Simulation summary

Q: What does r2SCAN on r2SCAN+rVV10 geometries give for a surface O atom (bonded to Si, and to Si of the adsorbate; 0.1 Å above the adsorbate-free surface's top heavy atom) beside the adsorbed product of the step O-SiHCl2* + O3 → O-SiCl2(OOOH)* (earlier: SiHCl3 binds at O-H and loses Cl as HCl) on SiO2(101) (α-cristobalite, single SiOH: 4.9 nm⁻²) (coverage = 0.61/nm2) (remark: the product may have lower forms)?
A: The Bader charge of O (ground state) is -1.61 e and the Bader charge of O (with the core hole, counting its charge) is -0.91 e.

Task: estimate the HISS result for Si on Hf's site next to interstitial H in monoclinic HfO2 (space group P21/c) (net spin 1 μB at charge 0 and 0 μB at charge -1) (remark: one charge is never the lowest (negative U)).
Answer: mass-weighted displacement ΔQ between the charge states (0/-1) 2.74 amu^½ Å and largest displacement of an atom between the charge states (0/-1) 1.02 Å